First-principles data

tetragonal MoW6Nb [P4/mmm, no. 123] by r2SCAN → optical absorption per unit volume of a small spherical particle in water between 400 and 700 nm 11 μm²/μm³, optical absorption per unit volume of a small spherical particle in water between 700 and 1350 nm 4.6 μm²/μm³